With PBEsol on HSE06 geometries, we obtain for the vacancy–H complex (Vac$_{\mathrm{Si}}$–H$_{\mathrm{i}}$) in diamond cubic Si (charge -1, spin 1, about C3v symmetry, nucleus: Si with 3 Si at 2.34 to 2.37 Å, with the most spin, mean of 3 alike) (remark: the ground state is unsure) an atomic spin population (Voronoi partitioning) of 0.291 electrons.